G0W0@ωB97X-D3(BJ)//ωB97X-D3(BJ) predicts that gaseous W(NMe2) (name: (dimethylamido)tungsten) (remark: not checked against measurements) has a binding energy of occupied level 7 (counted from the highest, with levels of like energy grouped) of 13.7 eV, a binding energy of occupied level 8 (counted from the highest, with levels of like energy grouped) of 14.4 eV, a binding energy of occupied level 9 (counted from the highest, with levels of like energy grouped) of 15.7 eV, a binding energy of occupied level 10 (counted from the highest, with levels of like energy grouped) of 16.0 eV, a binding energy of occupied level 11 (counted from the highest, with levels of like energy grouped) of 16.4 eV and a binding energy of occupied level 12 (counted from the highest, with levels of like energy grouped) of 20.6 eV.
RPBE predicts that diffusive transport of hydrogen along the Σ3[1-10](111) symmetric tilt GB in iridium (fcc) (remark: the same calculation in r2SCAN missed its lab check) has an energy of the substitutional H above the most stable state of H there of 0.48 eV and an energy of the interstitial H above the most stable state of H there of 0.00 eV.
HSE06+D3(BJ) gives an O vacancy near the interface of amorphous SiO2 on monolayer MoS2 (7.5 Å into the amorphous SiO2 from interface 1, at a site bonded to 2 Si) (remark: one site in one model; one charge is only metastable; this method missed its lab check) a transition level above valence band of monolayer MoS2 (+1/0) of -1.43 eV, a transition level below conduction band of monolayer MoS2 (+1/0) of 3.55 eV, a transition level above valence band of amorphous SiO2 (+1/0) of 1.31 eV and a transition level below conduction band of amorphous SiO2 (+1/0) of 6.17 eV.
LAK on r²SCAN geometries predicts that an H atom (of a hydroxyl; nearest O at 0.987 and 1.79 Å; its O has In at 2.21 Å (which has 5 O), In at 2.22 Å (4 O)) at interstitial H (charge -1; as a hydroxyl; nearest metals In at 2.5 Å, In at 2.6 Å, In at 2.8 Å, In at 3.0 Å and In at 3.3 Å) in amorphous In-Ga-O with In:Ga = 3:1 (remark: such values missed their lab check, which had only other elements; a learned potential made the glass; it may ionize in a larger cell; metals trap two of the electrons, and in HSE06 such forms are almost never as stable as charge +1) has a quadrupole coupling C_Q of ²H of 0.229 MHz and a field-gradient asymmetry η of 0.06.